Crystal & System & Theory & Remark & Result \\
\hline
amorphous HfO2 with 6.7 OH per nm² & reaction C3H9Si* + H2O → C3H10OSi + H* at a full inhibitor layer of (diethylamino)trimethylsilane (bound by SiMe3(NEt2) + H* → SiC3H9* + C4H11N; 2.5 per nm²), 1.19 nm² cell & r2SCAN+rVV10 & one patch of a glass that a learned potential made & Si-O distance at the transition state (a bond that the reaction forms) 1.95 Å; H-O distance at the transition state (a bond that the reaction forms) 1.03 Å; O-H distance at the transition state (a bond that the reaction breaks) 1.46 Å; Si-O distance at the transition state (a bond that the reaction breaks) 1.84 Å; lower bound on the transition state's imaginary frequency 144 cm-1 \\
a-Al$_2$O$_3$ with an OH site density of 7.2 sites/nm² & reaction SiPh(OMe)3 → SiPh(OMe)2* + OMe* (SiPh(OMe)3 = trimethoxy(phenyl)silane), surface cell area 2.22 nm² & r2SCAN+rVV10 & one patch of a glass that a learned potential made; the slab has a lower form & Si-O distance at the transition state (a bond that the reaction forms) 1.69 Å; O-Al distance at the transition state (a bond that the reaction forms) 1.80 Å; Si-O distance at the transition state (a bond that the reaction breaks) 2.34 Å; lower bound on the transition state's imaginary frequency 54 cm-1 \\